First-principles data

When tricarbonyl(1,3-cyclohexadiene)ruthenium adsorbed on a full inhibitor layer of (dimethylamino)trimethylsilane (bound by SiMe3(NMe2) + H* → SiC3H9* + C2H7N; 0.7 per nm²) on methylated a-SiO2 representing SiOCH, with surface densities of 2.8 nm⁻² for Si-CH3 and 1.4 nm⁻² for OH (simulation cell cross-section 1.45 nm²) is calculated with r²SCAN+rVV10 (remark: not checked against measurements; one patch of a glass that a learned potential made; the slab may have a lower form), the molecular E_ads, negative for exothermic adsorption is -0.65 eV.

We ran r²SCAN+rVV10 on HfCl4 adsorbed on a full inhibitor layer of ethanethiol (bound by EtSH → C2H5S* + ½ H2; 6.1 per nm²) on W (110), bare (simulation cell cross-section 1.48 nm²) (remark: not checked against measurements) and found that its molecular E_ads, negative for exothermic adsorption is -0.30 eV.